Within DFT (PBEsol), Sr2SnS3 [C2/c, No. 15] (remark: without LO-TO splitting) is found to have a top optical phonon of 232 cm-1.
Pb3SnSSe3 [Cm, No. 8] was studied in PET-OMat-S (machine-learned potential) (remark: without LO-TO splitting), where its top optical phonon equals 172 cm-1.
TiMo2Al [F-43m, No. 216] was studied in PET-OMat-S (machine-learned potential) (remark: without LO-TO splitting), where its top optical phonon equals 329 cm-1.
Mn4ZnGaC2 [P-6m2, No. 187] was studied in DFT (PBEsol) (remark: without LO-TO splitting), where its top optical phonon equals 666 cm-1.
Within DFT (PBEsol), KTlCl2 [Fm-3m, No. 225] (remark: without LO-TO splitting) is found to have a top optical phonon of 136 cm-1.
Within r2SCAN meta-GGA, CaPd2NiGa4 [R-3m] (remark: without LO-TO splitting) is found to have a top optical phonon of 203 cm-1.
Within DFT (PBEsol), ordered Mg0.4Cd0.2Zn0.4S [I-4m2, No. 119] (remark: without LO-TO splitting) is found to have a top optical phonon of 408 cm-1.
Within SevenNet-l3i5 (machine-learned potential), Mg3La4Co2 [P2/m, No. 10] (remark: without LO-TO splitting) is found to have a top optical phonon of 239 cm-1.
Within PET-OMat-S (machine-learned potential), ordered RhAs0.5Sb0.5 [P21/c, No. 14] (remark: without LO-TO splitting) is found to have a top optical phonon of 228 cm-1.
Within PET-OMAD-S+D3(BJ) (machine-learned potential), Hf2ZrSnS8 [Pm, No. 6] (remark: without LO-TO splitting) is found to have a top optical phonon of 335 cm-1.
Within MACE-MPA-0 (machine-learned potential), YAu3Ga2 [C2/m, No. 12] (remark: without LO-TO splitting) is found to have a top optical phonon of 175 cm-1.
Within DFT (PBEsol), Au6AgIn3 [P21/m, No. 11] (remark: without LO-TO splitting) is found to have a top optical phonon of 174 cm-1.
InNiF6 [R-3] was studied in MACE-MPA-0 (machine-learned potential) (remark: without LO-TO splitting), where its top optical phonon equals 483 cm-1.
Within SevenNet-0 (machine-learned potential), Co3PdNi [Cmcm, No. 63] (remark: without LO-TO splitting) is found to have a top optical phonon of 257 cm-1.
Ti3Ni2Si4 [C2/m, No. 12] was studied in MACE-MPA-0 (machine-learned potential) (remark: without LO-TO splitting), where its top optical phonon equals 421 cm-1.
Within DFT (PBEsol), AlB2P2As [I-4m2, No. 119] (remark: without LO-TO splitting) is found to have a top optical phonon of 693 cm-1.